Calculated properties

Pm-3m SrHg(110) on Pm-3m LaAlO3(110)
functional: r²SCAN+rVV10 with HSE06 band edges
remark: this method failed a lab check: a barrier's change between two metals on one substrate
electron Schottky barrier: 0.438 eV
hole Schottky barrier: 4.43 eV

R-3m NaInSe2(11-20) on Fm-3m ThO2(111), fit 3
functional: r²SCAN+rVV10
interfacial work of separation: 0.452 J/m^2
closest atomic contact across the interface: 2.25 Å
interfacial dipole energy: 0.776 eV

tetragonal CuAlS2 (110) grown on tetragonal Si3Ge (112) [diamond structure (110)]
functional: r²SCAN+rVV10 with HSE06 band edges
barrier height for holes going from the film to the substrate: -1.47 eV
barrier height for electrons going from the substrate to the film: 0.839 eV

Au(111) on NaCl(001) (rock salt structure)
functional: r²SCAN+rVV10
remark: this method failed a lab check: a work of adhesion's change between two substrates
interfacial work of separation: 0.400 J/m^2
adhesion work (no more than twice the surface energy of the metal): 0.401 J/m^2
contact angle: 132 deg

hexagonal Tc (0001)/monoclinic Al2Ge2O7 (11-1)
functional: r²SCAN+rVV10
closest atomic contact across the interface: 2.20 Å
interfacial dipole energy: -0.0316 eV

junction between Ge and SiGe (93.75% Ge) on a (001) Si substrate
functional: HSE06 + spin-orbit coupling
barrier height for electrons going from the first layer to the second layer: -0.0334 eV
barrier height for holes going from the first layer to the second layer: 0.0769 eV
computed energy gap of the first layer: 0.455 eV
computed energy gap of the second layer: 0.498 eV

hexagonal WN (0001)/orthorhombic PbO (100)
functional: r²SCAN+rVV10
remark: this method failed a lab check: work of separation
interfacial work of separation: 1.22 J/m^2

junction between ZnCdSe (31.25% Zn) and Hg0.1875Cd0.4375Mg0.375S0.9375Se0.0625 on a (001) InP substrate
functional: HSE06 + spin-orbit coupling
barrier height for electrons going from the first layer to the second layer: 0.0845 eV
barrier height for holes going from the first layer to the second layer: 0.627 eV
computed energy gap of the first layer: 1.56 eV
computed energy gap of the second layer: 2.27 eV